PET-OMAD-S (machine-learned potential) gives germanium replacing indium (Ge_In) in 3R-silver indium oxide (1 out of 7) a substitution energy of -0.08 eV. SevenNet-l3i5 (machine-learned potential) predicts that HfTaSi in Fmmm has a bulk modulus of 180 GPa. DFT (PBE) gives the (110) surface of L10 NiZn in P4/mmm (9.6 Å film) a surface energy of 1.59 J/m2. DFT (PBE) gives the (11-20) surface of LaYO3 in P-3m1 (3.8 Å film) (remark: doubtful: it includes the strain energy of another functional's geometry) a surface energy of 0.98 J/m2.